Computed values

CdI2-type vanadium(II) iodide (P-3m1) was studied in PBEsol+SOC, where its magnetic moment per atom equals 1.0 μB per atom.
Within revTPSS, SrRuPb2O6 (R-3) is found to have a magnetic moment per atom of 0.2 μB per atom.
Within DFT (PBEsol), hexagonal WV4C5 (P-6m2) (in the unit cell of WMo4C5) is found to have a magnetic moment per atom of 0.2 μB per atom.
Within TASK, tetragonal GdScCu2O2Te2 (P4mm) is found to have a magnetic moment per atom of 0.9 μB per atom.